Calculated properties

| Crystal | Space group | Method | Total magnetic moment per atom [μ_B/atom] |
|---|---|---|---|
| Pb2US4I | C2/m | r2SCAN+rVV10 | 0.00 |
| Ta₃MoMn₈ | No. 156 | r2SCAN | 0.00 |
| La₄AgZn₃ | No. 123 | r2SCAN | 0.05 |
| CrNbS₅ | No. 11 | r2SCAN+rVV10 | 0.38 |
| K3Yb(BO3)2 | Pnnm | r2SCAN | 0.08 |
| Mn₂Pd₆Ag | No. 12 | r2SCAN | 0.00 |
| MoCrB | No. 62 | r2SCAN | 0.00 |
| cubic antiperovskite Ba₃SnN | - | r2SCAN+rVV10 | 0.16 |
| LiY₂OsO₆ | No. 14 | r2SCAN | 0.00 |
| europium orthovanadate (EuVO₄) | No. 141 | r2SCAN | 1.00 |
| LiBaPuS₃ | No. 11 | r2SCAN+rVV10 | 0.83 |
| ZrVAl | Imma | r2SCAN | 0.12 |